According to PBEsol ΔSCF on r2SCAN+rVV10 geometries, a surface Mo atom (bonded to 10 Mo, and to O and C of the adsorbate; level with the adsorbate-free surface's top heavy atom; one of 4 alike) beside intact adsorbed dicobalt hexacarbonyl tert-butylacetylene on bare Mo(110) surface (coverage = 0.65/nm2) (remark: its lab check passed, but had no case like this; partly dissociated, with a bond stretched by over 18%) has a Mo 3d5/2 binding energy (referenced to the Fermi level, calibrated to one measured line) of 227.82 eV and a XPS chemical shift of Mo 3d5/2 from the substrate component of -0.07 eV.